- Na3TcO2N2 (C2, No. 5): r2SCAN+rVV10 computed Eg (direct) 2.62 eV
- Cs2HgTe2 (Ibam): r2SCAN+rVV10 computed Eg (direct) 1.82 eV
- NaGeSbO5 (C2/c): HSE06 hybrid DFT computed Eg (direct) 4.16 eV, density 4.97 g cm⁻³, energy above the lowest-energy combination of other phases -23 meV per atom
- Pb2BiNbO6 (R3): HSE06 hybrid DFT computed Eg (direct) 4.22 eV, density 8.20 g cm⁻³, energy above the lowest-energy combination of other phases 58 meV per atom
- WSI4 (I4, No. 79): HSE06 hybrid DFT computed Eg (direct) 1.34 eV
- HgSeO2F (P-1, No. 2): HSE06 hybrid DFT computed Eg (direct) 4.52 eV
- Sr2MgAs2 (Cmc21, No. 36): HSE06 hybrid DFT computed Eg (direct) 1.88 eV
- AgSn4Te4I (I4/m, No. 87): HSE06 hybrid DFT computed Eg (direct) 0.91 eV
- Y2GeI2 (R-3m, No. 166): HSE06+D3 computed Eg (direct) 0.96 eV, density 5.42 g cm⁻³, energy above the lowest-energy combination of other phases -49 meV per atom
- BaZnO2 (P3121): HSE06 hybrid DFT computed Eg (direct) 4.00 eV
- zinc blende cadmium monosulfide (F-43m, No. 216): HSE06 hybrid DFT computed Eg (direct) 2.11 eV; vs measured: band gap 2.42 eV (sphalerite, 298 K)
- NaLiBa2F6 (Fm-3m, No. 225): HSE06 hybrid DFT computed Eg (direct) 8.48 eV
- InCl (indium monochloride) (Cmcm, No. 63): HSE06 hybrid DFT computed Eg (direct) 1.57 eV
- Na3POS3 (Cmc21): r2SCAN meta-GGA computed Eg (direct) 3.42 eV
- SbOCl (antimony chloride oxide) (P21/m, No. 11): HSE06 hybrid DFT computed Eg (direct) 3.13 eV
- Ge2S3 (Cc, No. 9): r2SCAN+rVV10 computed Eg (direct) 2.52 eV
- LiCdVO4 (lithium cadmium vanadate) (Cmcm, No. 63): r2SCAN meta-GGA computed Eg (direct) 3.31 eV
- As2Te3 (diarsenic tritelluride) (P21/c, No. 14): r2SCAN meta-GGA computed Eg (direct) 1.19 eV; vs measured: band gap 1.0 eV
- TlAgBe2Te4 (I-4): HSE06 hybrid DFT computed Eg (direct) 0.79 eV
- PrOBr (P4/nmm): HSE06 hybrid DFT (remark: 4f levels left out) computed Eg (direct) 5.54 eV
- Cu2InGaS4 (I-42m): HSE06 hybrid DFT computed Eg (direct) 1.43 eV
- grossite monocalcium dialuminate: HSE06 hybrid DFT computed Eg (direct) 5.87 eV
- Na2HfF6 (sodium hexafluorohafnate(IV)) (P21/c, No. 14): HSE06 hybrid DFT computed Eg (direct) 9.33 eV
- cubic perovskite cesium strontium trifluoride: HSE06 hybrid DFT computed Eg (direct) 8.39 eV
- Na9H4F5 (Immm, No. 71): HSE06+D3 computed Eg (direct) 6.32 eV, density 2.34 g cm⁻³, energy above the lowest-energy combination of other phases 6 meV per atom
- LiGaPo2 (Pna21, No. 33): r2SCAN+rVV10 computed Eg (direct) 1.16 eV
- InAlS3 (P61, No. 169): r2SCAN+rVV10 computed Eg (direct) 3.01 eV
- NaAlS2 (R-3m, No. 166): HSE06 hybrid DFT computed Eg (direct) 4.11 eV
- ZnAl2S4 (Fd-3m): HSE06 hybrid DFT computed Eg (direct) 3.50 eV, density 3.27 g cm⁻³, energy above the lowest-energy combination of other phases -32 meV per atom; vs measured: density 3.25 g/cm³ (spinel, experimental density)
- KAlF4 (potassium aluminium tetrafluoride) (P-62m, No. 189): HSE06 hybrid DFT computed Eg (direct) 9.35 eV
- CsLi2(NH2)3 (Cmcm, No. 63): r2SCAN meta-GGA computed Eg (direct) 2.75 eV
- elpasolite cesium sodium yttrium fluoride (Fm-3m, No. 225): HSE06 hybrid DFT computed Eg (direct) 9.12 eV, density 4.31 g cm⁻³, energy above the lowest-energy combination of other phases -18 meV per atom